Cl6 Rb2 Rh1 Tl1 (Fm-3m) by r2SCAN+rVV10 -> valence-band separation Ev1 − Ev2 0.00 eV
Ce2 K3 Na1 O6 (C2/m) by r2SCAN -> valence-band separation Ev1 − Ev2 0.00 eV
magnesium tetrafluoroborate (C2/c) by r2SCAN+rVV10 -> valence-band separation Ev1 − Ev2 0.00 eV
CsB5O8 (Pnma) by r2SCAN -> valence-band separation Ev1 − Ev2 0.00 eV
Ge1 Pb3 Se4 (R3m) by r2SCAN+rVV10 -> valence-band separation Ev1 − Ev2 0.22 eV
C8H12CdCl2N6O6 (P-1) by r2SCAN+rVV10 -> valence-band separation Ev1 − Ev2 0.00 eV
Er1 K2 Nd1 Te4 (P2/m) by r2SCAN+rVV10 -> valence-band separation Ev1 − Ev2 0.00 eV
CsSi (P-43n) by r2SCAN -> valence-band separation Ev1 − Ev2 0.00 eV
Ga2 Na8 O7 (P2_1/c) by r2SCAN -> valence-band separation Ev1 − Ev2 0.00 eV
Cu1 F2 Tl1 (P2_1/m) by r2SCAN+rVV10 -> valence-band separation Ev1 − Ev2 0.24 eV
C22H26O6S (Amm2) by r2SCAN+rVV10 -> valence-band separation Ev1 − Ev2 0.37 eV
Na3Y3(BO3)4 (P63mc) by r2SCAN -> valence-band separation Ev1 − Ev2 0.17 eV
K1 Nd3 Te8 (P2_1/c) by r2SCAN+rVV10 -> valence-band separation Ev1 − Ev2 0.00 eV
Cs3 Er2 Ho1 S6 (C2/m) by r2SCAN+rVV10 -> valence-band separation Ev1 − Ev2 0.00 eV
Bi4 O11 Ta2 (P-1) by r2SCAN -> valence-band separation Ev1 − Ev2 0.01 eV
C24H32Cl2N8O2Pt (P-1) by r2SCAN+rVV10 -> valence-band separation Ev1 − Ev2 0.04 eV